## CuAl (C2/m), Ru on Cu's site, the 2a Cu site, cell with β = 125°
DFT-PBEsol results
remark: not checked against measurements
formation energy above that of the most favorable Ru site, at the Cu-rich extreme where the formation energy of a native defect falls to zero: 0.42 eV
formation energy above that of the most favorable Ru site, at the Al-rich extreme where the formation energy of a native defect falls to zero: 0.42 eV
E_f − E_f,min for Ru sites at mid-range chemical potentials: 0.42 eV